Calculated properties

According to DFT (PBE), Ni2AsBi [P-6m2] (+1.5% biaxial strain in the (0001) plane) has a near-Fermi-level density of states (DOS, window half-width ≈ 0.2 eV) of 0.662 states/eV per atom and a mean magnitude of the group velocity on the Fermi surface of 5.238 10⁵ m/s.
According to DFT-LDA, ZnAl2SiO6 [P-3m1] has a calculated minimum direct band gap of 0.597 eV.
According to PBE+D3(BJ), ordered W0.5Mo0.5S1.5Se0.5 [Cm] (+1.5% biaxial strain in the (100) plane) has a harmonic mean of the directional hole effective masses of 0.663 m_e, a strain energy Es of 6.426 meV/atom and an average of the two in-plane principal stresses (tension taken as positive) of 3.897 GPa.
According to DFT (PBEsol), WMo2 [Fmmm] (+2% uniaxial strain along [001]) has a near-Fermi-level density of states (DOS, window half-width ≈ 0.2 eV) of 0.544 states/eV per atom, a mean magnitude of the group velocity on the Fermi surface of 7.775 10⁵ m/s and a uniaxial tensile stress (negative in compression) of 6.544 GPa.